{"compound": "bare C54-TiSi2(001)", "system": "surface Ti atom (bonded to 8 Si, and to O of the adsorbate; level with the adsorbate-free surface's top heavy atom) beside intact adsorbed H2O, coverage 0.64 per nm²", "method": "RPBE ΔSCF on r2SCAN+rVV10 geometries", "remark": "its lab check passed, but had no case like this; the thin slab distorts; the surface is metastable, as it has a lower form", "EB(Ti 2p3/2) − EB(substrate Ti 2p3/2) [eV]": 0.60}
{"compound": "adsorbate-free (111) surface of CoSi2 with Si/Co/Si as its top three atomic layers", "system": "Ti atom (bonded to 4 F, and to Co of the surface) of intact adsorbed TiF4, adsorption density 0.91 nm⁻²", "method": "RPBE ΔSCF on r2SCAN+rVV10 geometries", "remark": "not checked against measurements; less sure for a transition metal in a compound", "Ti 2p3/2 chemical shift from titanium bonded to 4 F in the free TiF4 molecule, vacuum-referenced by adding the adsorbate-free surface's work function [eV]": -6.00}